First-principles data

Compound, Symmetry, Case, Functional, Result
MoCoNi2Si5, I-4m2, "(100) surface, 5.6 Å film", HSE, density of electronic states g(E) within roughly 0.2 eV on either side of the Fermi level 0.429 states/eV per atom
Hf2PdCu2, P4/mbm, "(100) facet, 13.6 Å film", DFT-LDA, density of electronic states g(E) within roughly 0.2 eV on either side of the Fermi level 0.851 states/eV per atom
V4Ru4Ir5, I4/m, "(100) facet, 9.7 Å film", HSE, density of electronic states g(E) within roughly 0.2 eV on either side of the Fermi level 0.684 states/eV per atom
Hf2N, P-3m1, "(10-10) surface, 11.1 Å film", GGA-PBEsol, density of electronic states g(E) within roughly 0.2 eV on either side of the Fermi level 0.964 states/eV per atom
V5Cr, Cmmm, "(100) facet, 6.2 Å film", r²SCAN, density of electronic states g(E) within roughly 0.2 eV on either side of the Fermi level 1.578 states/eV per atom
TiRhCoZn, F-43m, -, OFR2, density of electronic states g(E) within roughly 0.2 eV on either side of the Fermi level 0.187 states/eV per atom; average band velocity magnitude at E_F 3.697 10⁵ m/s
ZrTiSn, P-62m, -, HSE, density of electronic states g(E) within roughly 0.2 eV on either side of the Fermi level 0.493 states/eV per atom
CoCuAl5, R3m, "(11-20) facet, 4.2 Å film", r²SCAN, density of electronic states g(E) within roughly 0.2 eV on either side of the Fermi level 0.413 states/eV per atom; max. atomic spin moment m_s 1.652 μ_B